Computed values

Calculations on the (001) facet of Ga₄Ca₃Si₂ [C2/m] (16.5 Å thick layer) with PET-MAD-S 1.6 (machine-learned potential) yield a specific surface energy of 0.81 J m-2.
Calculations on the (101̄1) facet of SrBa₂Sb₂ [P3̄m1] (12.3 Å thick layer) with LDA (remark: doubtful: it includes the strain energy of another functional's geometry) yield a specific surface energy of 0.51 J m-2.
Calculations on the (110) surface of Ta4NbMo5 [P4/mmm] (4.5 Å film) with vdW-DF2 (remark: doubtful: it includes the strain energy of another functional's geometry) yield a specific surface energy of 2.38 J m-2.
With HISS+SOC, we obtain for the (010) facet of double perovskite TaYSr₂O₆ (11.7 Å thick layer) (remark: doubtful: it includes the strain energy of another functional's geometry) a specific surface energy of 1.31 J m-2.
Calculations on the (001) facet of γ-FeLiO₂ (6.1 Å thick layer) with r²SCAN yield a specific surface energy of 0.95 J m-2.
With SOGGA, we obtain for the (112̄0) facet of Zn₂CuAg [R3̄m] (6.9 Å thick layer) (remark: doubtful: it includes the strain energy of another functional's geometry) a specific surface energy of 1.42 J m-2.
Calculations on the (001) facet of CsC₂N₅ [C2/c] (9.0 Å thick layer) with PBEsol yield a specific surface energy of 0.06 J m-2.
Calculations on the (110) facet of Cu₃FeZr₄ [P4/mmm] (11.3 Å thick layer) with PET-OMat-S (machine-learned potential) yield a specific surface energy of 1.47 J m-2.
With PBEsol, we obtain for the (010) surface of Ta5Ru [Cmmm] (13.7 Å film) a specific surface energy of 2.90 J m-2.
With OFR2, we obtain for the (112̄0) facet of GaZr₂C [R3̄m] (9.9 Å thick layer) (remark: doubtful: it includes the strain energy of another functional's geometry) a specific surface energy of 2.26 J m-2.
Calculations on the (11-20) surface of CsRhSe2 [R3m] (3.9 Å film) with r²SCAN yield a specific surface energy of 0.36 J m-2.
Calculations on the (100) facet of NiRhLaSi₂ [I4̄m2] (6.1 Å thick layer) with MACE-MPA-0 (machine-learned potential) yield a specific surface energy of 1.29 J m-2.